A surface Al atom (bonded to 6 O; 1.7 Å below the surface's top heavy atom; one of 10 alike) of clean α-Al₂O₃(11̄02) surface was studied in r2SCAN+rVV10, where its shortest bond length Al-O equals 1.87 Å and its longest bond length Al-O equals 2.02 Å.